Simulation summary

[rev-vdW-DF2] Li3PbF6 [R3, rhombohedral]: density = 5.01 g/cm^3, D(E_F) = 0.417 per eV per atom
[at 0 K, r²SCAN+rVV10] NaLiNb2O6 [R3]: largest component of the clamped Pockels tensor = 30.61 pm/V, maximum clamped electro-optic figure of merit n³r = 314.3 pm/V, largest clamped electro-optic figure of merit n³r/ε with ε along the field = 11.55 pm/V